Computed values

r2SCAN+rVV10 predicts that elpasolite cesium sodium lanthanum bromide has a magnetic moment of 0.00 μB per atom.
r2SCAN meta-GGA predicts that Eu1 Gd1 Lu1 O4 (Pmc2_1) has a formation energy of -3.56 eV per atom.
PBEsol+DMFT at 600 K with a fixed double counting predicts that CoNi (R-3m) (double counting: fixed, kelvin: 600) has a magnetic ions' share of the states at the poorer edge of the gap by DMFT, taken as 0 if there is no gap or a wide band sets it of 0.0 %.
r2SCAN meta-GGA predicts that Mn6Ni16P7 (Fm-3m) (remark: the magnetic order is undecided) has a size of the spin polarisation at Fermi level of 47 %.
r2SCAN meta-GGA gives K1 O5 Si1 Ta1 (P-3m1) a volume of 14.4 Å³ per atom.
r2SCAN+rVV10 predicts that MgSb2Br2 (R-3m) has a density of 4.52 g/cm³, an energy above competing phases of 58 meV/atom and a cohesive energy of 3.04 eV/atom.
r2SCAN meta-GGA predicts that Cs2Pt (P63/mmc) has a density of 6.71 g/cm³ and a cohesive energy of 2.43 eV/atom.
r2SCAN meta-GGA gives As4 Mg1 Mn4 Zn1 (I-42m) a formation energy of -0.44 eV per atom.
r2SCAN meta-GGA gives zinc(II) chloride (Pnnm) a magnetic moment of 0.00 μB per atom.
r2SCAN+U predicts that Ni1 O6 Sr1 Te1 (R3) has a density of 4.85 g/cm³.
r2SCAN+rVV10 gives Ba2InO3Br (P4/nmm) a density of 6.18 g/cm³, an energy above competing phases of -29 meV/atom and a cohesive energy of 5.00 eV/atom.
r2SCAN+rVV10 gives Ag1 I1 Te1 (P4_1) a density of 5.96 g/cm³, an energy above competing phases of 33 meV/atom and a cohesive energy of 2.53 eV/atom.